Calculated properties

[RPBE on r2SCAN geometries] cubic Ni3Si (Pm-3m), Sc_Si, rich limits set by the pure elements or spontaneous vacancies, ignoring other compounds (remark: not checked against measurements): solution energy of Sc under Ni-rich conditions, relative to bulk Sc = -1.16 eV, solution energy of Sc under Si-rich conditions, relative to bulk Sc = 0.54 eV
[RPBE on r2SCAN geometries] Pd2Si (P-62m), Co on Pd's site, the lowest of the inequivalent sites, rich limits set by the pure elements or spontaneous vacancies, ignoring other compounds (remark: not checked against measurements): solution energy of Co under Pd-rich conditions, relative to bulk Co = 0.70 eV, solution energy of Co under Si-rich conditions, relative to bulk Co = -0.29 eV
[optB86b-vdW on r2SCAN geometries] cubic Al3Sc (Pm-3m), Os_Al (remark: not checked against measurements): heat of solution of osmium (references: bulk Os and bulk Al) = -0.05 eV
[r2SCAN] an extra Ir atom in amorphous GeO2, charge +2, Fermi level at mid-gap, mean over cells' lowest sites (remark: not checked against measurements; a learned potential made the glass): E_sol vs. bulk Ir = 3.64 eV, incorporation energy relative to an isolated Ir atom = -3.47 eV
[r2SCAN] cubic TiN (Fm-3m), Bi_Ti (remark: not checked against measurements): heat of solution of bismuth (references: bulk Bi and bulk Ti) = 9.94 eV
[PBEsol on rescaled r2SCAN geometries] Ti2CN (I41/amd), Cl trapped at a vacancy of C, Cl next to 6 Ti and 5 N and 7 C, one N atom moved from its own site to a site of C, including the vacancy's formation, Cl taken from HCl with release of H2, removed C referred to the pure element (remark: not checked against measurements): solution energy E_sol excluding zero-point energy = 2.38 eV, dissolution energy with r2SCAN zero-point correction = 2.40 eV
[r2SCAN on r2SCAN+rVV10 geometries] InGaZnO4 glass, one Kr atom, at one cell's lowest site, centred 2.12 Å from the nearest atom of the undisturbed glass, closest contact Kr to Zn 2.74 Å (remark: not checked against measurements; a learned potential made the glass; bonds of the glass change): solution energy (relative to the free gas, negative if bound) = 1.44 eV
[PBEsol on rescaled r2SCAN geometries] ZrB2 (P6/mmm), Cl trapped at a vacancy of Zr, Cl next to 4 B and 2 Zr, including the vacancy's formation, Cl taken from HCl with release of H2, removed Zr referred to the pure element (remark: not checked against measurements): solution energy E_sol excluding zero-point energy = 9.83 eV, dissolution energy with r2SCAN zero-point correction = 9.83 eV
[r2SCAN] WSi2 (I4/mmm), V on Si's site, rich limits set by the pure elements or spontaneous vacancies, ignoring other compounds (remark: not checked against measurements; may not be converged with the cell's size): solution energy of V under W-rich conditions, relative to bulk V = 1.35 eV, solution energy of V under Si-rich conditions, relative to bulk V = 1.82 eV
[RPBE on rescaled r2SCAN geometries] ScAl (Pm-3m), S trapped at a vacancy of Sc, S next to 7 Sc and 3 Al, one Al atom moved from its own site to a site of Sc, including the vacancy's formation, S taken from S2 gas, removed Sc referred to the pure element (remark: not checked against measurements): solution energy E_sol excluding zero-point energy = -0.14 eV, dissolution energy with r2SCAN zero-point correction = -0.12 eV
[PBEsol on r2SCAN geometries] hexagonal Ti2AlN (P63/mmc), Pt_Al (remark: not checked against measurements): heat of solution of platinum (references: bulk Pt and bulk Al) = -0.70 eV
[HSE06 on r2SCAN geometries] interstitial Ni in amorphous BN with sp²-hybridized bonding, charge +1, Fermi level at mid-gap, mean over cells' lowest sites (remark: not checked against measurements; the glass is a bond-switching model; the glass settled further in some cells): incorporation energy relative to an isolated Ni atom = -2.94 eV
[r2SCAN] tetragonal TiAl3 (I4/mmm), Cr_Ti (remark: not checked against measurements): heat of solution of chromium (references: bulk Cr and bulk Ti) = 1.31 eV
[RPBE on r2SCAN geometries] cubic W (Pm-3n), Ag_i (remark: not checked against measurements): E_sol(Ag) vs. bulk Ag = 9.23 eV
[r2SCAN on r2SCAN+rVV10 geometries] amorphous As2Se3, one CO2 molecule, at one cell's lowest site, centred 2.54 Å from the nearest atom of the undisturbed glass, closest contact O to As 2.93 Å (remark: not checked against measurements; a learned potential made the glass): solution energy (relative to the free gas, negative if bound) = 0.15 eV
[optB86b-vdW on r2SCAN geometries] orthorhombic ZrSi2 (Cmcm), Ti_Si, the lowest of the inequivalent sites (remark: not checked against measurements): heat of solution of titanium (references: bulk Ti and bulk Si) = 0.64 eV
[PBEsol on r2SCAN geometries] hexagonal MoC (P-6m2), Ir_Mo (remark: not checked against measurements): heat of solution of iridium (references: bulk Ir and bulk Mo) = 1.48 eV
[r2SCAN] hexagonal MoP (P-6m2), F trapped at a vacancy of P, F next to 6 Mo and 1 P, including the vacancy's formation, F taken from HF with release of H2, removed P referred to the pure element (remark: not checked against measurements): solution energy E_sol excluding zero-point energy = 3.80 eV, heat of solution with zero-point correction = 3.73 eV
[r2SCAN] cubic AuAl2 (Fm-3m), Mo_Au (remark: not checked against measurements): heat of solution of molybdenum (references: bulk Mo and bulk Au) = 3.31 eV
[r2SCAN+rVV10 on r2SCAN geometries] Ni atom dissolved interstitially in amorphous AlN, charge +2, Fermi level at mid-gap, mean over cells' lowest sites (remark: not checked against measurements; a learned potential made the glass): E_sol vs. bulk Ni = 2.28 eV, incorporation energy relative to an isolated Ni atom = -2.56 eV
[PBE0-D3(BJ) on r2SCAN+rVV10 geometries] MgSiO3 glass, one triplet O2 molecule, at one cell's lowest site, centred 2.6 Å from the nearest atom of the undisturbed glass, closest contact O to Mg 2.31 Å (remark: not checked against measurements; a learned potential made the glass; bonds of the glass change; the search can miss sites where the gas takes an electron or reacts): solution energy (relative to the free gas, negative if bound) = 0.23 eV
[RPBE on r2SCAN geometries] Y atom dissolved interstitially in amorphous Ta50C25N25, relaxed from the largest voids, mean over sites (remark: not checked against measurements; a learned potential made the glass; an estimate, as the glass settled further at some sites): E_sol vs. bulk Y = -0.28 eV
[PBEsol on rescaled r2SCAN geometries] orthorhombic Mo2C (Pbcn), O trapped at a vacancy of C, O next to 6 Mo, including the vacancy's formation, O taken from H2O with release of H2, removed C referred to the pure element (remark: not checked against measurements): solution energy E_sol excluding zero-point energy = 1.88 eV, dissolution energy with r2SCAN zero-point correction = 1.66 eV
[RPBE on r2SCAN geometries] NiSi (Pnma), Rh on Si's site (remark: not checked against measurements; may not be converged with the cell's size): heat of solution of rhodium (references: bulk Rh and bulk Si) = 1.46 eV